Task: estimate the r²SCAN result for an O atom (bonded to 2 In and 1 Ga; 3.56 Å from the defect) at interstitial H (charge -1; as H on metal; nearest metals Ga at 1.6 Å, In at 2.4 Å, In at 3.1 Å, In at 3.3 Å and Ga at 3.6 Å) in amorphous In-Ga-O with In:Ga = 3:1 (remark: such values missed their lab check; a learned potential made the glass; usually not the lowest form at this charge; includes a lasting rearrangement of the glass).
Answer: ¹⁷O quadrupole coupling constant (C_Q) 5.50 MHz and asymmetry ηQ of the quadrupole coupling tensor 0.20

Q: What does LAK on r²SCAN geometries give for an O atom (bonded to 2 In and 1 Ga; 3.54 Å from the defect) at an O vacancy holding one H (charge +1; as H on metal; the missing O was bonded to 1 In, 2 Ga and 1 Zn; nearest metals Ga at 1.9 Å, In at 2.4 Å, Zn at 2.5 Å, Ga at 2.6 Å and Ga at 3.5 Å) in amorphous 3:2:1 indium-gallium-zinc oxide (remark: such values missed their lab check; a learned potential made the glass)?
A: The ¹⁷O quadrupole coupling constant (C_Q) is 2.00 MHz.

Q: What does r²SCAN with semicore states give for an O atom (bonded to 3 In and 1 Zn at 2.05 to 2.29 Å) in amorphous 2:1:3 indium-gallium-zinc oxide (defect-free quenched configuration #6) (remark: such values missed their lab check; a learned potential made the glass)?
A: The ¹⁷O quadrupole coupling constant (C_Q) is -1.85 MHz.

Q: What does LAK on r²SCAN geometries give for an O atom (bonded to 1 In, 1 Ga and 2 Zn; 2.98 Å from the defect) at an O vacancy holding two H (charge 0; as two H on metals; the missing O was bonded to 1 In, 2 Ga and 1 Zn; nearest metals Ga at 2.0 Å, Ga at 2.2 Å, In at 2.3 Å, Zn at 2.8 Å and Ga at 3.4 Å) in amorphous In-Ga-Zn oxide (In:Ga:Zn = 2:3:1) (remark: such values missed their lab check; a learned potential made the glass)?
A: The ¹⁷O quadrupole coupling constant (C_Q) is -1.05 MHz.